| Crystal | Case | Functional | Remark | ΔE_B(Hf 4f7/2) relative to the substrate line [eV] | Initial-state component of the Hf 4f7/2 binding energy shift with respect to the substrate line [eV] | Final-state (screening) contribution to the Hf 4f7/2 binding energy shift from the substrate line [eV] |
|---|---|---|---|---|---|---|
| HfO₂(1̄11) (monoclinic, hydroxylated, 2.3 terminal OH nm⁻² + 2.3 bridging OH nm⁻²) | surface Hf atom (bonded to 6 O, and to N of the adsorbate; 1.8 Å below the adsorbate-free surface's top heavy atom; one of 2 alike) beside the adsorbed product of the step O-Hf(C5H5)(NMe2)2* + O3 → O-Hf(NMe2)2(C5H5O3)* (earlier: HfCp(NMe2)3 binds at O-H and loses NMe2 as HNMe2), coverage 0.76 per nm² | r²SCAN ΔSCF on r²SCAN+rVV10 geometries | its lab check passed, but had no case like this; the product may have lower forms; less sure for a transition metal in a compound | -0.02 | 0.00 | -0.02 |